Computed values

C₂₀H₁₇ClN₂O₄ in P1, #1, at p = 1.5 GPa
functional: r2SCAN+D3(BJ)
remark: doubtful
conduction-band effective mass: 5.75 mₑ